reaction of the silicon oxynitride model cluster Si(NH2)3-OSiH3 with aqueous HF2⁻ to break the Si–O bond, 3 extra explicit H2O, [etchant] = 1 M, associative pathway
functional: LC-ωPBE-D3(BJ)/SMD//B3LYP-D4
remark: this method missed its lab check
Gibbs free energy of the reactant complex relative to the separated reactants at 25 °C: 19.4 kJ mol⁻¹
Gibbs free energy change at 25 °C from the separated reactants to transition state 1 (Si-F bond-forming step): 31.3 kJ mol⁻¹
relative free energy ΔG of the adduct IM1 at 25 °C (separated reactants taken as zero): -30.5 kJ mol⁻¹
Gibbs energy ΔG at 25 °C of transition state 2 (2 hydrogen transfers) referenced to infinitely separated reactants: 33.9 kJ mol⁻¹
G_rel of intermediate 2 (adduct, 25 °C, reference: reactants at infinite separation): 34.1 kJ mol⁻¹
free energy of the third transition state (Si-O bond breaking with hydrogen transfer) with respect to the isolated reactants at 25 °C: 57.1 kJ mol⁻¹

aqueous Ga(OH)2(H2O)-NH2 + H3PO4 reaction (Ga–N cleavage, GaN cluster model), extra explicit waters: 3, etchant: 1 M, path: new group binds to the metal first
functional: PBE0-D3(BJ)/SMD//B3LYP-D4
remark: this method missed its lab check; includes the metal's uptake of water; the metal may hold too few waters
Gibbs free energy of the reactant complex relative to the separated reactants at 25 °C: -9.7 kJ mol⁻¹
G_rel of the 1st TS (Ga–O formation with 2-fold H transfer, 25 °C, separated reactants as reference): 11.5 kJ mol⁻¹
Gibbs free energy change from the separated reactants to the bond-intact intermediate bearing a new non-water ligand on the metal center at 25 °C: -32.9 kJ mol⁻¹
G_rel(TS2) at 25 °C (Ga–N bond rupture, isolated reactants = 0): 23.6 kJ mol⁻¹
ΔG of the product complex vs. separated reactants (25 °C): -36.2 kJ mol⁻¹